Simulation summary

formula	case	functional	remark	(+3/+2) charge transition level above the a-InGa3Zn2O8 VBM [eV]
substitutional N on an O site near the amorphous Al2O3/amorphous InGa3Zn2O8 interface	at a depth of 0.2 Å in amorphous InGa3Zn2O8 from interface 1	r2SCAN	one site in one model; the glass itself may hold the carrier; a nearby site is lower; a lower state of another sort isn't counted; includes a wider rearrangement of the stack; the same calculation in HSE06 missed its lab check	0.98